First-principles data

Calculations on interstitial Pt in zinc-blende GaAs (space group F-43m) (charge +1, spin 1/2, about C1 symmetry, nucleus: As with 4 Ga at 2.46 to 2.54 Å and 1 Pt at 2.62 Å, 4.28 Å from the atom with the most spin) with r2SCAN on HSE06 geometries (remark: the isotropic part lacks core polarization; in a test radical the isotropic part was over 25% off the all-electron value) yield a ⁷⁵As isotropic hyperfine coupling constant a_iso of 5.24 MHz and an axial component T of the As-75 hyperfine tensor (A∥ = a_iso + 2T) of 17.7 MHz.